Simulation summary

An In atom (neighbours O at 2.08, 2.10, 2.12, 2.13 and 2.14 Å; nearest metal In at 3.23 Å; 4.66 Å from the defect) at an O vacancy (charge +1; the missing O was bonded to 2 In, 1 Ga and 1 Zn; nearest metals Ga at 1.8 Å, Zn at 2.3 Å, In at 2.4 Å, In at 3.1 Å and Ga at 3.7 Å) in low-density a-InGaZnO4 model with ρ = 5.24 g·cm⁻³ was studied in LAK on r2SCAN geometries (remark: a learned potential made the glass; this form is never the stable one in HSE06), where its s-channel spin population in the atom's projector augmented-wave sphere equals 0.005 electrons, its on-site p spin magnetisation within the PAW radius equals 0.002 electrons and its on-site d spin population (PAW sphere) equals 0.001 electrons.